{"formula": "Zr3PtPd2Al3", "sg": "P-62m", "xc": "HSE06 hybrid DFT", "theoretical E_gap [eV]": 0.00}
{"formula": "LaY3", "sg": "P-6m2, #187", "xc": "HSE06 hybrid DFT", "theoretical E_gap [eV]": 0.00}
{"formula": "Sr2Bi2O7", "sg": "Imma, #74", "case": "+0.5% equibiaxial strain in (010)", "xc": "M08-SO", "theoretical E_gap [eV]": 4.04}
{"formula": "rubidium cadmium trichloride", "sg": "P6_3/mmc, #194", "xc": "HSE06 hybrid DFT", "theoretical E_gap [eV]": 4.92}